Computed values

Q: What does B3LYP-D4/C-PCM give for the fifth intermediate in the aqueous cleavage of the Si-N bond of Si(NH2)F2-NHSiH3 (a cluster model of silicon nitride) by water (helped by NH3) (3 further explicit waters, etchant at 1 mol/L, associative path; at this point: adduct)?
A: The r(Si–N_leaving) is 1.957 Å.

Q: What does rev-vdW-DF2 give for an ordered monolayer of the sulfonic acid C12H26O3S (R-SO3H → RSO3* + ½ H2, R = dodecyl) on bare Ir(111) (3.93 molecules per nm², 1 per cell) (remark: this kind of calculation missed its lab check; such tilts were far too large)?
A: The tilt angle of the tails relative to the surface normal is 45 degrees.

Task: estimate the r2SCAN with half a core hole result for an O atom (neighbours Ga at 1.79 Å (which has 4 O), Ga at 1.81 Å (4 O)) in amorphous Ga-Zn mixed oxide with a molar Ga-to-Zn ratio of 5:1 (defect-free, quenched sample 3, 1 eV broadening, energy scale calibrated to ZnO's measured peak) (remark: not checked against measurements; a learned potential made the glass).
Answer: O K-edge σ_abs at peak 1 of 2 1.43 Mb and maximum cross-section σ_max of O K-edge absorption peak 2 of 2 0.92 Mb

Q: What does RPBE on r2SCAN geometries give for vacancy-mediated niobium diffusion in Zr in P63/mmc, no. 194 (on Zr's site, paired with a vacancy of Zr) (remark: the same calculation in r2SCAN missed its lab check on differences between solutes)?
A: The diffusion activation energy at the equilibrium vacancy concentration is 2.65 eV and the diffusion activation energy at constant vacancy concentration is 0.59 eV.

Task: estimate the r2SCAN+rVV10 result for the band of the symmetric Ru-C stretch of C bonded to O and Ru (mixed with the symmetric Ru-C stretch of C bonded to three C and Ru; skeletal bend at C bonded to three C and Ru; one mode per cell) at the reacting site after the step Ru(dmbd)(CO)3 → Ru(dmbd)(CO)2* + CO (dmbd = 2,3-dimethylbutadiene) on hydroxylated α-Al2O3(0001) with a bridging OH density of 15.3 nm⁻² (1.4 nm² cell) (remark: not checked against measurements; the product may have lower forms).
Answer: IIR per cell (E ⊥ surface) 0.1 km/mol

Task: estimate the DFT-PBEsol result for CdTe in F-43m, no. 216 (in biaxial tension in (100), equal strains in the plane, free along its normal) (remark: not checked against measurements; in r2SCAN an instability sets in before the peak).
Answer: ideal biaxial strength (first maximum of the true stress) 5.60 GPa and in-plane equibiaxial strain ΔL/L0 at the stress peak 20 %

Task: estimate the HISS result for Ba on Zr's site in monoclinic ZrO2 in P21/c (net spin 0 μB at charge 0 and 1 μB at charge -1) (remark: one charge is never the lowest (negative U)).
Answer: configuration-coordinate difference ΔQ between the q = 0 and q = -1 equilibrium geometries 3.89 amu^½ Å and maximum atomic displacement between charge states 0 and -1 0.44 Å

Q: What does r2SCAN with a full core hole give for an O atom (neighbours Zn at 1.87 Å (which has 3 O), In at 2.17 Å (6 O), In at 2.20 Å (5 O), In at 2.25 Å (5 O); 2.56 Å from the defect) at an O vacancy (charge +2; the missing O was bonded to 2 In, 1 Ga and 1 Zn; nearest metals In at 2.4 Å, In at 2.5 Å, Zn at 2.6 Å, Ga at 2.8 Å and Zn at 2.9 Å) in a-InGaZnO (In:Ga:Zn = 2:1:3) (remark: such values missed their lab check; a learned potential made the glass)?
A: The O K-edge XAS onset shift vs. the same atom in the defect-free structure is 0.15 eV and the ΔE_centroid (O K-edge XAS, relative to the same atom without the defect) is -0.29 eV.

Q: What does r2SCAN+rVV10 give for polar o-HfO2 with 6.25% of the cations replaced by Er and 1.56% of the O sites left vacant as compensation ((001) film at -2% biaxial strain, one quasi-random Hf30Er2O63 cell, uniform polarization reversal through the tetragonal structure)?
A: The mean anion displacement between the two polarization states, relative to the cations is 0.561 Å and the effective charge of an anion over its travel is -2.02 e.

Q: What does B2GP-PLYP-D3(BJ)//ωB97X-D3(BJ) give for the gas-phase dissociative electron attachment e⁻ + NbF4(NHtBu) → NbF4 + NHtBu⁻ (remark: not checked against measurements)?
A: The thermodynamic energy threshold E_thr at 0 K is 2.75 eV.

Q: What does ωB97M-V//ωB97X-D3(BJ) give for the gas-phase reaction CoCl2 + HCOOH → Co(HCOO)Cl + HCl (remark: this method missed its lab check on activation energies; the saddle lies below the separated products)?
A: The activation enthalpy ΔH‡ at 298 K (quartet pathway, relative to isolated reactants) is -22.9 kJ mol⁻¹.

Task: estimate the r2SCAN with HSE06 band edges result for bismuth substituting for lanthanum (Bi_La) in rhombohedral AlLaO3 in R-3c, no. 167 (in the growth that favours it most, with chemical potentials relative to the elements of -1.56 eV for Bi and -8.03 eV for La) (remark: not checked against measurements).
Answer: ΔEf(q = 0) with the Fermi energy at the VBM 0.48 eV, ΔEf(q = -1) with the Fermi energy at the VBM 5.53 eV, ΔEf(q = -2) with the Fermi energy at the VBM 10.68 eV and defect formation enthalpy with the Fermi energy at midgap 0.48 eV

Task: estimate the DFT-HSE06 result for V_O defect in amorphous In-Ga-Zn oxide, In/Ga/Zn = 2/1/1 (mean over 4 sites with 1 In + 2 Ga around the O site, Fermi level at the conduction band minimum, against ½O2) (remark: a learned potential made the glass; not checked against measurements).
Answer: charged-state formation energy (q = +2) 2.85 eV

Task: estimate the DFT-r2SCAN result for antipolar orthorhombic Pbca Hf0.5Zr0.5O2 with a lutetium cation fraction of 6.25% and a compensating oxygen-vacancy concentration of 1.56% of O sites (clamped to the polar phase's (001) plane at 0% biaxial strain, in its own lowest orientation, one quasi-random Hf15Zr15Lu2O63 cell) (remark: not checked against measurements).
Answer: energy relative to the polar orthorhombic Pca2_1 film -8.3 meV per formula unit

Task: estimate the r2SCAN-D4//ωB97X-D3(BJ) result for the gas-phase dissociative electron attachment e⁻ + ScEt3 → ScEt2⁻ + C2H5 (remark: not checked against measurements).
Answer: thermodynamic energy threshold E_thr at 0 K 2.02 eV

Task: estimate the DFT-r2SCAN result for an additional O atom in a-Mo36Si18N46 (mean over cells, without zero-point energy) (remark: not checked against measurements; the glass itself settled at a saddle, which makes this unsure; a most stable site has a host atom moved to another place, and a lower one may have been missed; for H in metallic glasses such barriers are mostly above the measured ones; a learned potential made the glass).
Answer: diffusion activation energy ED 3.09 eV